| formula | case | theory | remark | net Ru gain per ALD cycle at a substrate temperature of 100 °C [atoms/nm²] |
|---|---|---|---|---|
| thermal ALD of Ru on Ru(0001) from Ru(C6H6)(tmm), then chd | doses: 10 Pa for 2 s then 100 Pa for 10 s, with 5 s purges, chd: 1,3-cyclohexadiene, tmm: trimethylenemethane | a mean-field microkinetic model on optB88-vdW//rev-vdW-DF2 (worse than guessing on published processes) | this model missed its lab check; the model has no sink for the precursor's carbon, so any that stays limits growth; no growth of Ru, with solid C favoured; that may be false, as this functional puts deposition too far uphill; not yet steady | 0.013 |